monoclinic Si2AsN3 (space group P2_1)
functional: rev-vdW-DF2
remark: doubtful: it includes the strain energy of another functional's geometry
mixing energy relative to SiN2 and SiAs2 in the Pa-3 structure: 344.8 meV/atom